| Formula | System | Functional | Remark | O K-edge σ_abs at peak 1 of 2 [Mb] | σ_peak (O K-edge, 2nd of 2 peaks) [Mb] |
|---|---|---|---|---|---|
| amorphous InGaZnO4 quenched at 270 K/ps | O atom (neighbours Ga at 1.80 Å (which has 4 O), Zn at 1.93 Å (5 O), In at 2.10 Å (6 O)), pristine structure from quench run 2, 1 eV line broadening, absolute energy scale set by the measured peak of ZnO | r2SCAN with half a core hole | not checked against measurements; a learned potential made the glass | 1.11 | 0.65 |